Simulation summary

Compound	Symmetry	Functional	Shear modulus [GPa]	Young's modulus [GPa]
TaNbO2N2	C2/m	r2SCAN meta-GGA	76	204
Nd2N	R-3m	r2SCAN meta-GGA	20	54